{"formula": "Ta2AuAl3", "sg": "No. 194", "xc": "r2SCAN", "density [g/cm³]": 11.24, "energy above competing phases [meV/atom]": -39, "cohesive energy [eV/atom]": 5.45, "states at Fermi level [per eV per atom]": 0.21}
{"formula": "Sr2Nb5O9", "sg": "No. 123", "xc": "r2SCAN+rVV10", "density [g/cm³]": 6.32, "energy above competing phases [meV/atom]": 13, "cohesive energy [eV/atom]": 6.81, "states at Fermi level [per eV per atom]": 0.14}
{"formula": "Y4TeSe3", "sg": "No. 194", "xc": "r2SCAN+rVV10", "density [g/cm³]": 6.00, "energy above competing phases [meV/atom]": 5, "cohesive energy [eV/atom]": 5.44, "states at Fermi level [per eV per atom]": 0.37}
{"formula": "Hf2GaSi", "sg": "No. 11", "xc": "r2SCAN", "density [g/cm³]": 10.68, "energy above competing phases [meV/atom]": -19, "cohesive energy [eV/atom]": 5.81, "states at Fermi level [per eV per atom]": 0.38}
{"formula": "normal spinel magnesium orthostannate", "xc": "r2SCAN+U", "density [g/cm³]": 4.88, "energy above competing phases [meV/atom]": 37, "expt.": "density 4.74 g/cm³"}
{"formula": "CuPdS2", "sg": "Pmna", "xc": "r2SCAN+rVV10", "density [g/cm³]": 5.37, "energy above competing phases [meV/atom]": 48, "cohesive energy [eV/atom]": 4.00, "states at Fermi level [per eV per atom]": 0.28}
{"formula": "Ca2AlSnSi2O9F", "sg": "No. 1", "xc": "r2SCAN", "density [g/cm³]": 4.00, "energy above competing phases [meV/atom]": 40, "cohesive energy [eV/atom]": 5.99}
{"formula": "BaGaSi", "sg": "No. 187", "xc": "r2SCAN", "density [g/cm³]": 4.87, "energy above competing phases [meV/atom]": -6, "cohesive energy [eV/atom]": 3.74, "states at Fermi level [per eV per atom]": 0.40}
{"formula": "Ru2Pt", "sg": "No. 139", "xc": "r2SCAN+rVV10", "density [g/cm³]": 15.73, "energy above competing phases [meV/atom]": 9, "cohesive energy [eV/atom]": 6.52, "states at Fermi level [per eV per atom]": 0.81}
{"formula": "Ca2GdRuO6", "sg": "No. 12", "xc": "r2SCAN+rVV10", "density [g/cm³]": 5.54, "energy above competing phases [meV/atom]": 54, "cohesive energy [eV/atom]": 5.94}
{"formula": "NaAl(CO3)F2", "sg": "Imma", "xc": "r2SCAN", "density [g/cm³]": 2.47, "energy above competing phases [meV/atom]": 113, "cohesive energy [eV/atom]": 5.37}
{"formula": "SrPd2Zn4", "sg": "No. 62", "xc": "r2SCAN", "density [g/cm³]": 7.58, "energy above competing phases [meV/atom]": 58, "cohesive energy [eV/atom]": 2.72, "states at Fermi level [per eV per atom]": 0.37}
{"formula": "Ba4ZnO", "sg": "R-3m", "xc": "r2SCAN", "density [g/cm³]": 4.36, "energy above competing phases [meV/atom]": 184, "cohesive energy [eV/atom]": 2.90, "states at Fermi level [per eV per atom]": 0.64}
{"formula": "Ca7PbZn24O32", "sg": "No. 1", "case": "spin-restricted", "xc": "B3LYP", "density [g/cm³]": 4.89}
{"formula": "GdPd2Ga", "sg": "No. 62", "xc": "r2SCAN", "density [g/cm³]": 9.88, "energy above competing phases [meV/atom]": -16, "cohesive energy [eV/atom]": 4.65, "states at Fermi level [per eV per atom]": 0.51}
{"formula": "CaPb16Zn3Ti4Nb8O48", "sg": "No. 8", "xc": "r2SCAN", "density [g/cm³]": 7.82, "energy above competing phases [meV/atom]": 40, "cohesive energy [eV/atom]": 5.46}
{"formula": "Ca3YTe4", "sg": "No. 166", "xc": "r2SCAN+rVV10", "density [g/cm³]": 4.83, "energy above competing phases [meV/atom]": 14, "cohesive energy [eV/atom]": 4.45, "states at Fermi level [per eV per atom]": 0.20}
{"formula": "Cd3ZnS4", "sg": "No. 215", "xc": "r2SCAN+rVV10", "density [g/cm³]": 4.69, "energy above competing phases [meV/atom]": 12, "cohesive energy [eV/atom]": 3.07}
{"formula": "GaZr7N8", "sg": "No. 225", "xc": "r2SCAN", "density [g/cm³]": 7.21, "energy above competing phases [meV/atom]": 162, "cohesive energy [eV/atom]": 6.69, "states at Fermi level [per eV per atom]": 0.33}
{"formula": "Ag16PtSn7Se16S8", "sg": "No. 6", "xc": "r2SCAN+rVV10", "density [g/cm³]": 5.83, "energy above competing phases [meV/atom]": 81, "cohesive energy [eV/atom]": 3.33}
{"formula": "Sr16Cu7TiO28", "sg": "No. 1", "xc": "r2SCAN+U", "density [g/cm³]": 5.34, "energy above competing phases [meV/atom]": 19}
{"formula": "BaAg4Te3", "sg": "P4/mmm", "xc": "r2SCAN+rVV10", "density [g/cm³]": 7.28, "energy above competing phases [meV/atom]": 47, "cohesive energy [eV/atom]": 3.36}
{"formula": "MoBe16Sn7Ge8As32", "sg": "No. 81", "xc": "r2SCAN", "density [g/cm³]": 5.02, "energy above competing phases [meV/atom]": 39, "cohesive energy [eV/atom]": 3.53}
{"formula": "BaCu", "sg": "P63/mmc", "xc": "optB86b-vdW", "density [g/cm³]": 4.88, "energy above competing phases [meV/atom]": -38, "states at Fermi level [per eV per atom]": 0.54}